InRhO3 perovskite, (001) slab, 7.9 Å thick film
functional: HSE06
computed minimum vertical band gap: 2.131 eV

Ta3CrC4 (space group P4/mmm), Fe substituting for Cr, 1 in 4
functional: PBEsol+DMFT
largest screened d-shell local moment in the paramagnetic phase: 1.587 μB
largest instantaneous d-shell magnetic moment: 2.364 μB

Ag2AlBO4 (space group No. 82), (100) slab, 9.6 Å thick film
functional: HSE12s
ionisation energy: 6.29 eV

MnSb4Se7 (space group No. 12), I_Se (next to 1 Mn and 3 Sb), substituted fraction x = 1/21
functional: r2SCAN
remark: not the ground state; doubtful: the moment doesn't fit the electron count, so bands are partly filled on this k-mesh
total spin magnetic moment of the cell: 14.51 μB
maximum local spin moment: 4.356 μB

hafnium iron silicide (Hf4FeSi) (space group No. 124), (101) slab, 6.1 Å thick film
functional: PBEsol
N(E) within ~0.2 eV of E_F: 1.206 states/eV per atom

Mg2Cd4S5Se (space group Cm), Mn substituting for Cd (site 2 of 4), 1 in 12
functional: PBEsol
substitution energy E_sub: 0.48 eV

SrCu3Si2 (space group P63/mmc), (10-10) surface, 10.4 Å film
functional: r2SCAN
N(E) within ~0.2 eV of E_F: 0.319 states/eV per atom

Ga7N2P5 (space group No. 119), Cd_Ga (site 4 of 4), Cd doping level: 14.3%
functional: r2SCAN
cell parameter a: 3.653 Å
c lattice constant: 37.60 Å
mean distance between the dopant and its 4 nearest neighbours: 2.544 Å
per-atom volume change ΔV/V_0: 3.143 %

Sc5Ni2Sn intermetallic (space group No. 69)
functional: PBEsol
N(E) within ~0.4 eV of E_F: 1.167 states/eV per atom

Ga2SeS, Se_Ga⁰ (next to 1 Ga, 1 S and 2 Se) in a sheet, 32-site supercell
functional: PBEsol+D3
total spin magnetic moment of the cell: 1 μB
maximum local spin moment: 0.233 μB

RhCo intermetallic (space group No. 164)
functional: PBEsol
volume per atom: 12.2 Å^3/atom

Y3PtZn3Si2 (space group P-62m), (10-10) surface, 11.7 Å film
functional: PBEsol
N(E) within ~0.2 eV of E_F: 0.501 states/eV per atom

hafnium tin sulfide (HfSn2S6), Bi_Sn in a sheet, substituted fraction x = 1/8
functional: HSE06
computed largest energy gap near the Fermi level: 0.828 eV
maximum local spin moment: 0.099 μB

ScZr3Zn8 intermetallic (space group No. 156), Hf_Zr (next to 12 Zn and 4 Zr), substituted fraction x = 1/9
functional: PET-OMAD-S (machine-learned potential)
substitution energy E_sub: 0.21 eV

MnNi6Ga (space group P-6m2)
functional: PBEsol+DMFT
largest screened d-shell local moment in the paramagnetic phase: 3.404 μB
largest instantaneous d-shell magnetic moment: 3.597 μB

Pd3CuGa2 intermetallic (space group No. 123), Au_Cu, substituted fraction x = 1/4
functional: PBEsol
N(E) within ~0.4 eV of E_F: 0.362 states/eV per atom

In4Al3PAs6 (space group No. 160), Al_As⁰ (site 3 of 6), 42-site supercell
functional: PBEsol
remark: doubtful: it relaxed to a cell whose proportions differ from the given one's by over 8%
total spin magnetic moment of the cell: 0.667 μB
maximum local spin moment: 0.087 μB

calcium tin telluride (Ca2SnTe3) (space group No. 164), (11-20) slab, 11.1 Å thick film
functional: LAK
computed energy band gap: 0.95 eV

Ti2SiGe3 (space group No. 21), V_Ge⁰ (10-fold site), 36-atom supercell, referenced to the pure elements
functional: r2SCAN
ΔE_f: 1.43 eV

SrScIn, (100) film, about 7 Å thick (on the ordered crystal's own axes), with Sn for the outermost In
functional: r2SCAN
electron work function: 3.16 eV

L12 Pt3In (space group Pm-3m), Al substituting for Pt, 1 in 24
functional: PET-MAD-S 1.6 (machine-learned potential)
substitution energy E_sub: -1.44 eV

Hg3AsS4Br (space group No. 186), Tl_Hg, substituted fraction x = 1/12
functional: r2SCAN
substitution energy E_sub: 0.37 eV

WRh3 intermetallic (space group No. 194), Cr_Rh, substituted fraction x = 1/18
functional: HSE06
substitution energy E_sub: 1.34 eV

magnesium indium nitride (Mg6In2N) (space group No. 225), In_N⁰, 72-site supercell
functional: HSE06
N(E) within ~0.4 eV of E_F: 0.342 states/eV per atom

potassium strontium indium bromide (KSr2InBr6) (space group No. 146)
functional: HISS
computed largest energy gap near the Fermi level: 4.531 eV
computed E_LUMO − E_HOMO: 4.531 eV

Sn3Ge3Si (space group No. 8), N_Ge (site 3 of 6), N doping level: 16.7%
functional: HSE06
N(E) within ~0.4 eV of E_F: 0.121 states/eV per atom

La3Zn8In3 (space group C2/m), Cd substituting for In (8-fold site), 1 in 6
functional: r2SCAN+SOC
N(E) within ~0.4 eV of E_F: 0.485 states/eV per atom

sodium beryllium arsenide (NaBeAs) (space group No. 194)
functional: r2SCANh
computed largest energy gap near the Fermi level: 2.158 eV
computed E_LUMO − E_HOMO: 2.158 eV

InSb3S6 (space group No. 11)
functional: HISS+SOC
effective mass of electrons: 0.38 m₀

lithium iridium silver oxide (LiIr2AgO6) (space group No. 146), Ag_Li⁰, 40-atom supercell, referenced to the pure elements
functional: r2SCAN-L
remark: doubtful: it includes the strain energy of another functional's geometry
ΔE_f: 3.90 eV

AgNiSO4F (space group No. 2), V_Ni⁰ (site 1 of 2), 32-site supercell
functional: PBEsol+DMFT
largest screened d-shell local moment in the paramagnetic phase: 1.892 μB
largest instantaneous d-shell magnetic moment: 1.920 μB

Ca2MgAu intermetallic (space group No. 123), V_Mg⁰, 32-atom supercell, referenced to the pure elements
functional: r2SCAN+SOC
remark: doubtful: it includes the strain energy of another functional's geometry
ΔE_f: 0.62 eV